Y4RhPt3 [Pmm2, no. 25] was studied in r²SCAN, where its field gradient Vzz (Rh) equals -4.06 ×10²¹ V/m² and its field gradient's asymmetry (Rh) equals 0.42.
Within r²SCAN, Hf4PdGa [I422, no. 97] is found to have a field gradient Vzz (Hf) of 10.2 ×10²¹ V/m², a field gradient's asymmetry (Hf) of 0.87, a quadrupole coupling size (Hf) of 835 MHz, a highest NQR line (Hf) of 164 MHz, a field gradient Vzz (Pd) of -1.82 ×10²¹ V/m² and a field gradient's asymmetry (Pd) of 0.00.
MnFeRhAl [P-4m2, no. 115] was studied in r²SCAN, where its field gradient Vzz (Fe) equals 6.21 ×10²¹ V/m², its field gradient's asymmetry (Fe) equals 0.29, its field gradient Vzz (Rh) equals 3.74 ×10²¹ V/m² and its field gradient's asymmetry (Rh) equals 0.75.
Within r²SCAN, Zr3MnSi2 [Pnma, no. 62] is found to have a field gradient Vzz (Mn) of 2.94 ×10²¹ V/m², a field gradient's asymmetry (Mn) of 0.22, a quadrupole coupling size (Mn) of 23.5 MHz and a highest NQR line (Mn) of 6.98 MHz.